Computed values

crystal; space group; case; theory; remark; result
Co5MoTi6; Cmmm; (010) slab, d_slab = 6.3 Å; r²SCAN; doubtful; density of states within about 0.2 eV of the Fermi level 0.669 states/eV per atom
InCu2Se2S; Cc; (010) slab, d_slab = 11.7 Å; HSE06; -; density of states within about 0.2 eV of the Fermi level 0.463 states/eV per atom
SrCl4; P-1; Te substituting for Cl (site 3 of 4), 1 in 24; WC; -; "net spin moment of the cell 1 μB; largest spin moment on one atom 0.729 μB"
Pt5Co; Cmmm; (010) slab, d_slab = 11.6 Å; PBEsol+DMFT; -; "largest lasting moment of a d shell in the paramagnet 1.809 μB; largest instantaneous moment of a d shell 2.006 μB"
Y2CoZn; P4/mmm; (110) surface, 4.8 Å film; BLYP; -; work function 2.10 eV
Sn2Zn2NaK3; Pm; point defect H_{i}[0], pure-element reservoirs, 32-atom supercell; MACE-MPA-0+D3(BJ) (machine-learned potential); -; formation energy 0.04 eV
In2MnZr6; P-62m; point defect V_{Zr}[0] (14-fold site), periodic cell with 27 atoms; LDA; -; density of states within about 0.4 eV of the Fermi level 1.063 states/eV per atom
Zn2SiO4 phase II; -; point defect Mn_{Zn}, 1 of 12 replaced; PBEsol+DMFT; -; "largest lasting moment of a d shell in the paramagnet 4.848 μB; largest instantaneous moment of a d shell 4.863 μB"
Rh2TaMg; I4/mmm; (100) slab, d_slab = 8.4 Å; HISS; -; work function 4.49 eV
V2UO6; P-31m; point defect H_{i}[0], periodic cell with 27 atoms; GGA-PBEsol; doubtful; "density of states within about 0.4 eV of the Fermi level 0.711 states/eV per atom; spin polarisation near the Fermi level 90.17 %"
GaZnPdRh; F-43m; (110) slab, d_slab = 8.5 Å; GGA-PBEsol; -; computed band gap 0.00 eV
Al4NPAs2; I-42m; -; PET-MAD-S 1.6 (machine-learned potential); -; bulk modulus 96 GPa
In3Ga3P2Sb4; Cm; Cd substituting for In (site 1 of 3), 1 in 9; HSE06; -; density of states within about 0.4 eV of the Fermi level 0.121 states/eV per atom
AuPt2Sc3; P4/mmm; -; HISS; -; density of states within about 0.4 eV of the Fermi level 0.403 states/eV per atom
YZnIn2; P4/mmm; Sc substituting for Y, 1 in 8; GGA-PBEsol; -; substitution energy 0.31 eV
Nb3V8Mo; P3m1; Ta substituting for Nb (next to 4 Nb and 12 V), 1 in 9; TM; doubtful: it includes the strain energy of another functional's geometry; substitution energy -0.21 eV
InZrSb2; Amm2; (010) slab, d_slab = 5.9 Å; SCAN+rVV10; -; work function 4.30 eV
NiTaHf2; P4/mmm; -; LDA; doubtful: it includes the strain energy of another functional's geometry; formation energy -0.16 eV/atom
TaP; P21/m; -; r²SCAN; -; density of states within about 0.4 eV of the Fermi level 0.419 states/eV per atom
Ni4Pd4Pt; I4/mmm; point defect Co_{Ni}, 1 of 12 replaced; r²SCAN; -; "lattice constant a 8.093 Å; lattice constant c 3.652 Å; mean distance from the doped site to its 12 nearest neighbours 2.645 Å; change in volume per atom 0.335 %"
Sn13Fe2; P-1; -; r²SCAN; -; density of states within about 0.4 eV of the Fermi level 0.469 states/eV per atom
CuNiYLa; F-43m; (110) slab, d_slab = 7.3 Å; r²SCAN; -; work function 2.92 eV
Zn2BiVO6; P-1; Ge substituting for Bi, 1 in 4; vdW-DF-cx; doubtful: it includes the strain energy of another functional's geometry; substitution energy 1.00 eV
Al5PSb2As2; Cm; -; GGA-PBEsol; -; "mean distance from As to its 4 nearest neighbours 2.479 Å; mean distance from Sb to its 4 nearest neighbours 2.635 Å"
Ni2PtFe; P4/mmm; point defect V_{Fe}[0], periodic cell with 32 atoms; r²SCAN; -; "density of states within about 0.4 eV of the Fermi level 0.550 states/eV per atom; spin polarisation near the Fermi level -51.43 %; net spin moment of the cell 38.73 μB; largest spin moment on one atom 3.387 μB"
Bi2YbO4I; P4/mmm; point defect I_{Bi}[0], pure-element reservoirs, 32-atom supercell; r2SCAN+SOC; doubtful: it includes the strain energy of another functional's geometry; formation energy 3.20 eV
Ni4Pd3Pt; C2/m; point defect Zn_{Pd} (next to 8 Ni and 4 Pd), 1 of 12 replaced; BEEF-vdW; doubtful: the average over energy may be far from the value at the Fermi level itself, and can even change the other way; spin polarisation near the Fermi level -54.11 %
NiV7; I4/mmm; point defect Mn_{Ni}, 1 of 4 replaced; GGA-PBEsol; -; density of states within about 0.4 eV of the Fermi level 1.119 states/eV per atom
NiGeP3; Cc; point defect V_{Ni}[0], periodic cell with 30 atoms; HSEsol; -; density of states within about 0.4 eV of the Fermi level 0.220 states/eV per atom
RhSbS3; P2_1/m; 2D sheet, 3L; HISS; -; computed smallest direct gap 1.489 eV
Fe4MoMg; F-43m; point defect V_{Mg}[0], pure-element reservoirs, 24-atom supercell; GGA-PBEsol; doubtful; formation energy 2.38 eV
InGaSTe; Pm; neutral In vacancy (next to 1 In and 3 Te), 32-atom cell, from the pure elements; LDA; doubtful: it includes the strain energy of another functional's geometry; formation energy 2.48 eV